Computed values

- trigonal ThLuNH3 (#156): r²SCAN average volume per atom 11.1 Å^3/atom
- cubic titanium aluminum carbide Ti3AlC (#221): r²SCAN solar absorptance of a flat surface 50 %, plasmonic quality factor −ε_1/ε_2 at 633 nm 0.00, reflectance R at λ = 633 nm 49 %, polarised reflectance contrast ΔR at 633 nm 0 points, E_p,mid/E_p,max of the three principal plasma energies 1
- Ni3Be2Si4 (P-3m1): r2SCAN, from the optical spectrum plasma frequency ω_p of the free electrons 7.29 eV
- cubic manganese palladium nitride MnPd3N (#221): r²SCAN current spin polarization 0.0 %, ħω_p (minimum over directions) 3.87 eV, intraband plasma frequency maximised over crystal directions 3.87 eV, ρλ 13.8 10⁻¹⁶ Ω m², product of bulk resistivity and mean free path along the most favourable axis 13.8 10⁻¹⁶ Ω m², resistivity–mean free path product along the least favorable axis 13.8 10⁻¹⁶ Ω m²